{"formula": "B-tantalum pentoxide", "sg": "C2/c, monoclinic", "case": "Ti substituting for Ta (Ti_{Ta})", "xc": "G0W0 from r2SCAN + r2SCAN relaxation energies", "remark": "less sure for a partly filled d or f shell; the host's gap is unsure; not converged with the cell's size; not checked against measurements", "(-2/-1) double acceptor level above the valence band [eV]": 4.63}
{"formula": "monoclinic ordered Sc0.125Al0.875N", "sg": "Cm, monoclinic", "case": "Mo substituting for Sc (Mo_{Sc}), ordered phase of the alloy", "xc": "HSE", "remark": "less sure for a partly filled d or f shell; a charge may not be stable; the host's gap may be too narrow", "(-2/-1) double acceptor level above the valence band [eV]": 5.16, "(-2/-1) double acceptor level below the conduction band [eV]": 0.22}
{"formula": "B-doped wurtzite GaN with B on 4.17% of cation sites", "case": "fully relaxed, single Ga46B2N48 SQS, single domain", "xc": "DFT-LDA", "remark": "not checked against measurements", "piezoelectric coefficient e33 [C/m2]": 0.78, "piezoelectric coefficient e31 [C/m2]": -0.45, "piezoelectric coefficient e15 [C/m2]": -0.30, "e31,f [C/m2]": -0.64}
{"formula": "the gas-phase abstraction Al(CH3)2Cl + Cl → Al(CH2)(CH3)Cl + HCl", "xc": "ωB97X-D3(BJ)", "first reactant's reacting C–H bond length [Å]": 1.10, "Mayer bond index for the C-H bond that reacts in the first reactant": 0.93, "Hirshfeld partial charge on the Al atom of the first reactant [e]": 0.58, "Hirshfeld partial charge on C at the reaction center of the first reactant [e]": -0.31}
{"formula": "anation of aqueous [ZrCl4(H2O)2] by Cl⁻ to give [ZrCl5(H2O)]⁻ and H2O", "xc": "ωB97M-V/C-PCM//B3LYP-D4 with no outer waters", "remark": "the same calculation in ωB97M-V/SMD missed its lab check", "base-10 logarithm of the binding constant K at 25 °C": 6.6}
{"formula": "bare Ru(0001)", "case": "reaction HfCp(NMe2)3 → C11H22HfN3* + H* (by C-H scission; HfCp(NMe2)3 = (cyclopentadienyl)tris(dimethylamido)hafnium) at a full inhibitor layer of pivalic acid (bound by tBuCOOH → C5H9O2* + ½ H2; 3.8 per nm²), less one molecule per cell,, 1.57 nm² cell, gas at 10 Pa", "xc": "transition-state theory on rev-vdW-DF2//r2SCAN+rVV10", "remark": "not checked against measurements; an unconfirmed saddle; the inhibitors move aside, over an unknown barrier; with estimated vibrations", "Arrhenius parameter Ea for the rate constant from the adsorbed state at 250 °C [eV]": 1.01, "log10 of the surface reaction rate constant relative to the adsorbed state, k in s⁻¹, T = 250 °C": -1.4, "log10 of the back-reaction rate constant in s⁻¹ at 250 °C": 3.9, "log10 of the probability of reaction per gas-surface collision at 250 °C": -15.6}
{"formula": "bare cubic TaN(100), distorted", "case": "C atom (bonded to 3 H and C) of intact adsorbed EtOH, coverage 0.65 per nm²", "xc": "r2SCAN on r2SCAN+rVV10 geometries", "remark": "the thin slab distorts; the surface is metastable, as it has a lower form; the hole is probably overscreened in this small cell", "Bader charge of C with the core hole (hole charge included) [e]": -1.13, "Bader electrons gained by the adsorbate upon core-hole creation (overestimates the charge transfer)": 0.49}
{"formula": "α-quartz SiO2", "sg": "P3221", "case": "C on Si's site next to a vacancy of O, in its lowest form at each charge", "xc": "r²SCAN", "remark": "the supercell may bias an open shell's anisotropy; depends on the cell's size; not checked against measurements", "slope of defect formation energy vs. (001) biaxial tensile strain, charge state -1, Fermi level at VBM [meV/%]": -15, "strain sensitivity of the defect formation energy under [100] uniaxial tensile stress, signed minimum over orientations (q = -1, Fermi level at VBM) [meV/%]": -77, "max. dE_f/dε over orientations (uniaxial stress ∥ [100], tensile ε > 0, q = -1, EF = E_VBM) [meV/%]": 30}
{"formula": "the aqueous oxidation of the Si-Si bond of Si(SiH3)2(OH)-SiH3 (a cluster model of silicon) by HO2⁻", "case": "no further explicit waters, etchant at 1 mol/L, multistep oxidation", "xc": "r2SCAN-D4/SMD//B3LYP-D4", "remark": "this method missed its lab check; with so few waters the separated reactants lie too high, so the etchant seems too reactive", "Gibbs free energy of the reactant complex relative to the separated reactants at 25 °C [kJ mol⁻¹]": -42.8, "Gibbs free energy of the first transition state (Si-O bond formation and H transfer) relative to the separated reactants at 25 °C [kJ mol⁻¹]": 3.5, "relative Gibbs energy of the intermediate adduct (25 °C, separated reactants taken as zero) [kJ mol⁻¹]": -42.3, "G(TS2) − G(separated reactants) for Si–O bond making, Si–Si and O–O bond breaking and H transfer at 25 °C [kJ mol⁻¹]": -42.5, "Gibbs energy ΔG of the post-reactive complex relative to the reactants at infinite separation (25 °C) [kJ mol⁻¹]": -544.9}
{"formula": "saddle point of the gas-phase HfCl4 + Si(CH3)(OSiH3)3 → Hf(CH3)Cl3 + SiCl(OSiH3)3 reaction", "case": "singlet path; second reactant: a molecular model of a methyl; surface modeled: a low-k organosilicate", "xc": "ωB97X-D3(BJ)", "remark": "another of the model's groups binds in the highest saddle, which may lie too low", "breaking Hf–Cl bond length [Å]": 2.80, "MBO of the breaking Hf–Cl bond": 0.30, "breaking Si–C bond length [Å]": 2.41, "MBO of the breaking Si–C bond": 0.41, "distance between the Hf and C atoms of the bond being made [Å]": 2.31, "Mayer bond order of the developing hafnium–carbon bond": 0.75}
{"formula": "dicobalt hexacarbonyl tert-butylacetylene adsorbed on Si(110), with one H on each top Si atom", "case": "non-dissociative adsorption, θ = 0.60 nm⁻²", "xc": "HSE06-D3//r2SCAN+rVV10", "remark": "not checked against measurements", "adsorption energy, defined as E(adsorbate/surface) − E(surface) − E(free adsorbate) [eV]": -0.81}
{"formula": "cubic OsAl", "sg": "Pm-3m, cubic", "case": "N in an interstitial position (N_{i}), lowest-energy site, N coordinated by 2 Al and 4 Os", "xc": "r²SCAN", "minimum N-Al distance [Å]": 1.83, "minimum N-Os distance [Å]": 2.14, "N offset from the nearest ideal Al position [Å]": 1.50}
{"formula": "bare NiSi(010), in the setting Pnma, whose b is the shortest axis", "case": "Cl atom (bonded to Si, and to Ni of the surface; one of 2 alike) of intact adsorbed SiHCl3, coverage 0.89 per nm²", "xc": "RPBE ΔSCF on r2SCAN+rVV10 geometries", "remark": "its lab check passed, but had no case like this; the thin slab distorts; the surface is metastable, as it has a lower form; at best metastable, as a reacted form is lower", "binding energy Eb of the chlorine 2p3/2 level with respect to the Fermi energy after calibration to one experimental line [eV]": 198.55}
{"formula": "the third transition state in the aqueous cleavage of the Si-N bond of SiF3-NHSiH3 (a cluster model of silicon nitride) by HCl", "case": "3 further explicit waters, etchant at 1 mol/L, its parts already together, associative path; at this point: Si-Cl forms and Si-N breaks", "xc": "ωB97M-V/SMD//B3LYP-D4", "IAO-derived charge of the silicon center [e]": 2.04, "leaving N atom charge (IAO) [e]": -1.05, "bond order (Wiberg) of the nascent Si–Cl bond": 0.26}
{"formula": "amorphous InGaZnO4", "case": "In atom (bonded to 6 O; to 5 O without the defect; 3.95 Å from the defect) at an O vacancy (charge +2; the missing O was bonded to 1 In, 1 Ga and 1 Zn; nearest metals Ga at 2.1 Å, Zn at 2.1 Å, In at 2.5 Å, Ga at 3.0 Å and Zn at 3.4 Å)", "xc": "LAK on r2SCAN geometries", "remark": "such values missed their lab check, which had only other elements; a learned potential made the glass", "¹¹⁵In nuclear quadrupole coupling constant (C_Q) [MHz]": -216}
{"formula": "interstitially O-doped (113) twin boundary of C54-TiSi2", "case": "2.79 solute atoms nm⁻², cell setting with a shortest and c longest", "xc": "r²SCAN", "minimum O-Si distance [Å]": 1.75, "minimum O-Ti distance [Å]": 1.99, "q_Bader(O solute) [e]": -1.51, "grain boundary expansion relative to the clean boundary, measured along the boundary normal [Å]": 0.21}